Calculated properties

Si(100)-(2×1), with one NH2 and one H on each dimer, and every NH2 on the same side of the row, F atom (bonded to Si; 0.1 Å above the adsorbate-free surface's top heavy atom; one of 3 alike) of intact adsorbed SiF4, coverage 0.85 per nm² | PBEsol ΔSCF on r2SCAN+rVV10 geometries (remark: its lab check passed, but had no case like this) | F 1s core ionization energy (relative to the vacuum level of the surface with no adsorbate, calibrated using one experimental peak) 690.63 eV
bare monoclinic HfO2(-111), F atom (bonded to Hf of the surface) of reacted SiMe3F (split into C3H9Si (on O) and F (on Hf)), coverage 0.76 per nm² | PBEsol ΔSCF on r2SCAN+rVV10 geometries (remark: its lab check passed, but had no case like this; other products may be lower) | F 1s core ionization energy (relative to the vacuum level of the surface with no adsorbate, calibrated using one experimental peak) 689.20 eV